Calculated properties

[HSE06] Ga vacancy near the Al₂SiO₅/GaN(0001) interface, 0.8 Å into the GaN from interface 1, the Ga face, (0001), of GaN against Al2SiO5, at a site bonded to 3 N + 1 O (remark: one site in one model; the defect moves or rebonds away from this site; this method missed its lab check): isotropic N-14 hyperfine coupling of the atom with the most spin (charge state +2) = 19.0 MHz
[r2SCAN] amorphous InGaZnO4 (cooled at 3 K/ps), Zn atom (bonded to 4 O; 3.88 Å from the defect) at an O vacancy with one H 2.2 Å away (charge -1; as H on metal; the missing O was bonded to 2 Ga and 1 Zn; the metals nearest to the vacant site are Ga at 1.6 Å, Ga at 1.6 Å, Zn at 2.1 Å, Ga at 3.2 Å and Zn at 3.4 Å) (remark: such values missed their lab check; a learned potential made the glass; metals trap two of the electrons, and in HSE06 such forms are almost never as stable as charge +1): quadrupole coupling C_Q of ⁶⁷Zn = 35.2 MHz, field-gradient asymmetry η = 0.50
[transition-state theory on RPBE with PBEsol's prefactor] Sb monomer at an A step (square microfacet) on Pd(111) (remark: the same calculation in r2SCAN+rVV10 missed its lab check on barriers; the slab's magnetism may be an artefact; only a scale, as the barrier is under 3 kT): rate per path of hopping on the terrace (100 °C) = 1.2e+11 s⁻¹, rate per path of hopping on the terrace (250 °C) = 2.7e+11 s⁻¹, rate per path of hopping on the terrace (400 °C) = 4.3e+11 s⁻¹
[r²SCAN-D4/SMD//B3LYP-D4] aqueous oxidation of the Ge-Si bond of Ge(OH)-Si at a corner of a ten-atom cage cut from silicon and capped with H, as on a (111) face, with Si elsewhere (a cluster model of SiGe) by peracetic acid, 3 further explicit waters, etchant at 1 mol/L, multistep oxidation (remark: this method missed its lab check): Gibbs energy of the reactant complex relative to the separated reactants (25 °C) = 14.3 kJ/mol, Gibbs energy of the first transition state relative to the separated reactants (Si-O forms, 25 °C) = 68.8 kJ/mol, Gibbs energy of the intermediate relative to the separated reactants (with the bond whole, 25 °C) = 43.1 kJ/mol, Gibbs energy of the second transition state relative to the separated reactants (Ge-O forms, Ge-Si breaks and O-O breaks, 25 °C) = 35.0 kJ/mol, Gibbs energy of the product complex relative to the separated reactants (25 °C) = -400.0 kJ/mol
[a mean-field microkinetic model on rev-vdW-DF2 (worse than guessing on published processes)] thermal ALD of CuAl on Al/Cu-terminated η2-CuAl(001) (axes b < c < a) from [CuI]3, then AlH3(N(CH3)3), doses: 10 Pa for 2 s then 100 Pa for 10 s, with 5 s purges (remark: this model missed its lab check; growth may be false or begin too cold, as the functionals may put it too far downhill; growth from the precursor alone may be false; by-products leave only because the model's crowding weakens their binding; unlimited, CVD-like growth from an endless supply of gas, off the film's composition; the amount may depend on the film's assumed reach; the co-reactant alone keeps depositing its own metal): net Al growth per cycle (200 °C) = 250000 atoms/nm², net Cu growth per cycle (200 °C) = 400 atoms/nm²
[ωB97M-V/SMD//B3LYP-D4] breaking of the Si-O bond of Si(OH)₃-OH with H₃PO₄ as the aqueous etchant, 6 further explicit waters, etchant at 1 mol/L, associative path (remark: this method missed its lab check): Gibbs energy barrier at 25 °C (largest rise from the reactants or any minimum reached first) = 66.2 kJ/mol, log10 of the Eyring rate per bond in s⁻¹ (25 °C, 1 mol/L of etchant) = 1.2, log10 of the second-order Eyring rate constant per bond in L mol⁻¹ s⁻¹ (25 °C, dilute limit) = 1.2
[r²SCAN+rVV10] bare GaN(101̄0) surface, reaction Mg(C5H5)2(g) → MgC5H5* + C5H5* (dissociative adsorption; MgC5H5 goes to the N atom and C5H5 to the Ga atom) at two top atoms that face each other across a trough (bare Ga and bare N), 1.32 nm² cell (remark: not checked against measurements): reaction energy (from the separated reactants to the product) = -2.47 eV
[r²SCAN+rVV10] isolated Al adatom at an Zn-alloyed B-type step edge on Al(111) (Zn in alternate edge sites) (remark: the adatom is metastable, as it's lower once it enters or rearranges the surface; the added element's arrangement is assumed): distance to the nearest Zn atom (at the step's foot) = 2.67 Å, magnitude of its Hirshfeld spin moment (at the step's foot) = 0.00 μB
[HSE06] alpha-Al₂O₃, pair made of fluorine on the oxygen site and fluorine on the oxygen site, charge -1, spin 1/2, about C1 symmetry, nucleus: O with 4 Al at 1.80 to 2.06 Å, 2.97 Å from the atom with the most spin (remark: this charge is never the stable one): principal ¹⁷O hyperfine value (smallest in size) = -77.7 MHz, principal ¹⁷O hyperfine value (middle in size) = -78.0 MHz, principal ¹⁷O hyperfine value (largest in size) = -102 MHz, core-polarization part of the isotropic ¹⁷O hyperfine coupling = 5.03 MHz
[r²SCAN on r²SCAN+rVV10 geometries] bare (111) face of Cu₂O, surface O atom (bonded to 3 Cu, and to Si of the adsorbate; level with the adsorbate-free surface's top heavy atom) beside reacted SiH2Cl2 (split into ClH2Si (on Cu and O) and Cl (on Cu)), coverage 0.81 per nm² (remark: another termination may be more stable; the surface is metastable, as it has a lower form; includes a rearrangement of the slab; other products may be lower): Bader charge of O (ground state) = -1.42 e, Bader charge of O (with the core hole, counting its charge) = -0.90 e
[PBEsol] amorphous Mo₃₆Si₅₄N₁₀ (a-Mo₃₆Si₅₄N₁₀), melt-quenched (remark: a learned potential made the glass): density = 6.09 g/cm³
[harmonic transition-state theory on r²SCAN+rVV10//rev-vdW-DF2] TaF* to Ta* + F* step over Si-terminated TaSi₂(101̄2) pre-covered by SiCl at 2.6 per nm², 1.53 nm² cell (remark: the same calculation in rev-vdW-DF2 missed its lab check on clean surfaces' barriers): log10 of the forward rate constant in s⁻¹ (200 °C) = -5.9, log10 of the forward rate constant in s⁻¹ (300 °C) = -2.7, log10 of the forward rate constant in s⁻¹ (400 °C) = -0.5, log10 of the backward rate constant in s⁻¹ (300 °C, per site at unit coverages) = 10.8
[PBEsol] intermetallic NiAl (Pm3̄m), N adatom on the (110) surface, unreconstructed, with the step along [1-11], on the vicinal (5 4 -1) surface with terraces 10.5 Å wide, one N per 9.9 Å of step, with N at the step, bonded to 1 Ni of the step's edge, 1 Al of the step's edge and 1 Al of the terrace (remark: not checked against measurements; on a coarse k-mesh; may be a saddle): energy above its best site at the step = 0.20 eV
[HSE06 on r²SCAN geometries] GaAlAs2 (P-4m2) with Zn on 6.25% of the Al sites (6.8×10²⁰ cm⁻³), ordered alloy, periodic array of neutral dopants, at the undoped r2SCAN lattice, no spin-orbit coupling (remark: this method missed its lab check): optical effective mass along c (undoped host with as many holes in rigid bands) = 0.467 m_e, optical effective mass perpendicular to c (undoped host with as many holes in rigid bands) = 0.471 m_e
[r²SCAN+rVV10] β-Si3N4(0001) with 6.0 NH2 and 6.0 NH per nm², reaction N-ZrCl3* + NH3 + NH3 → N-ZrCl2(NH2)* + NH3·HCl (co-reactant's ligand exchange; following N-H* + ZrCl4 → N-ZrCl3* + HCl; the grafted Zr is bonded to one N and three NH2 of the surface), 1.50 nm² cell: zero-point correction to the activation barrier (from the adsorbed state) = 0.07 eV, zero-point correction to the transition-state energy (relative to the separated reactants) = 0.20 eV, zero-point correction to the co-adsorption energy of both molecules before reaction = 0.13 eV
[r²SCAN+rVV10] GaF₃(011̄2), fivefold site, reaction Ga* + 3 F* + 3 H2(g) → Ga vacancy + GaH3(g) + 3 HF(g) at a top Ga atom (originally bonded to 5 F), 2.01 nm² cell (remark: this method missed its lab check on which materials etch): overall reaction energy per atom removed = 6.71 eV
[CCSD(T)//PBE0-D3(BJ)] gas-phase reaction Ti(C6H6)2 → Ti(C6H6) + C6H6 (remark: not checked against measurements; the program warned about an electronic state; a ground state's spin is unsure): reaction enthalpy at 298 K = 355.3 kJ/mol
[r2SCAN] MoS₂ monolayer with 2.9 added F atoms/nm², recoil ejection of F from the surface, kick along the outward normal to the F atom, which has 1 F-Mo bond to the surface and is outermost, 1.40 nm² cell at 0 K (remark: not checked against measurements): frozen-atom removal energy (to take neutral F far away with every atom frozen) = 4.89 eV
[RPBE//rev-vdW-DF2] SiH3CH3 adsorbed on Si-terminated PtSi(011) (axes b < a < c) precovered with 3.8 CH2CHCH2 per nm², 1.58 nm² cell (remark: the same calculation in rev-vdW-DF2 missed its lab check on clean surfaces): adsorption energy (negative if bound) = 0.26 eV, change in adsorption energy from the clean surface (positive if weaker) = 0.09 eV
[HSE06 on r²SCAN+rVV10 geometries] polar o-ZrO₂ co-doped with cation-site V (6.25%) and anion-site N (3.12%), stress-free, one quasi-random Zr30V2O62N2 cell, uniform polarization reversal through the tetragonal structure: calculated band gap (at the transition state) = 3.44 eV
[r²SCAN-D4//ωB97X-D3(BJ)] reactant complex of the gas-phase abstraction Rh(EtCp)(CO)2 + CH3 → Rh(cyclo[C(CH2CH2)CHCHCHCH])(CO)2 + CH4, doublet (remark: not checked against measurements): enthalpy at 298 K relative to the separated reactants = -2.9 kJ/mol
[HISS] α-quartz SiO₂ (P3₂21), pair made of tin on the silicon site and fluorine on the oxygen site, net spin 0 μB at charge +1 and 1 μB at charge 0, in a metastable form at charge +1 (remark: it has rearranged away from the named sites; such values missed their lab check): relaxation energy (charge +1, from the geometry of charge 0) = 2.08 eV, relaxation energy (charge 0, from the geometry of charge +1) = 2.34 eV
[PBEsol ΔSCF on r²SCAN geometries] GaAs (gallium arsenide), pair made of tin on the gallium site and oxygen on the arsenic site, charge 0, atom: Sn with 3 As at 2.67 Å and 1 O at 2.99 Å, part of the defect (remark: such values missed their lab check, which had only other elements; one k-point can split like atoms by about 0.3 eV): core-level Sn 3d binding-energy shift (relative to Sn on Ga's site at charge +1) = -1.05 eV
[r2SCAN] Pt (Fm3̄m), in tension along [111], other stresses relaxed (remark: a lower, probably false magnetic state was set aside): lowest phonon frequency (over a small supercell's wavevectors without the translations, negative if imaginary, at 2.5% tensile strain) = 1.83 THz